{"compound": "Co3CuAl4", "space_group": "P4/mmm", "system": "(110) surface, 8.0 Å film", "method": "BEEF-vdW", "work function Φ [eV]": 5.0}
{"compound": "Hf2ZrPbS4Te4", "system": "nanosheet", "method": "WC", "work function Φ [eV]": 5.6}
{"compound": "rhombohedral Ni3Se2 (10-10) surface", "system": "5.1 Å thick layer", "method": "HSEsol", "work function Φ [eV]": 5.2}
{"compound": "Mg2ZnSi (010) surface", "space_group": "Amm2, No. 38", "system": "11.7 Å thick layer", "method": "BLYP", "work function Φ [eV]": 3.6}
{"compound": "Y5AsSb4 (001) surface", "space_group": "I4/mmm, No. 139", "system": "15.1 Å thick layer", "method": "r2SCAN", "work function Φ [eV]": 4.1}
{"compound": "Ti2Pd3 (110) surface", "space_group": "Cmcm, No. 63", "system": "17.8 Å thick layer", "method": "HSE06", "work function Φ [eV]": 3.9}
{"compound": "Co2Ni2GeSi3 (110) surface", "space_group": "Fmm2, No. 42", "system": "11.0 Å thick layer", "method": "BEEF-vdW", "remark": "doubtful", "work function Φ [eV]": 5.0}
{"compound": "Co3Pt5", "space_group": "P4/mmm", "system": "(110) surface, 3.8 Å film", "method": "r2SCAN", "work function Φ [eV]": 5.3}